Simulation summary

gas-phase dissociation TeCl(OSiMe3)⁻ → TeCl + OSiMe3⁻ by ωB97M-V//ωB97X-D3(BJ) (remark: not checked against measurements) => dissociation energy at 0 K 2.06 eV
gas-phase dissociation Co(acac)(C2H4)⁺ → Co(C2H4)⁺ + acac, acac: acetylacetonato by ωB97M-V//ωB97X-D3(BJ) (remark: not checked against measurements) => dissociation energy at 0 K 4.18 eV
gas-phase dissociation Mg(OH)(Me-amd)⁺ → Mg(Me-amd) + OH⁺, Me-amd: N,N'-dimethylacetamidinato by ωB97M-V//ωB97X-D3(BJ) (remark: not checked against measurements) => dissociation energy at 0 K 10.36 eV
gas-phase dissociation Cu(acac)(thf)⁺ → Cu(acac)⁺ + THF, acac: acetylacetonato, thf: tetrahydrofuran by ωB97M-V//ωB97X-D3(BJ) (remark: not checked against measurements; the double hybrid and the other functionals disagree) => dissociation energy at 0 K 2.25 eV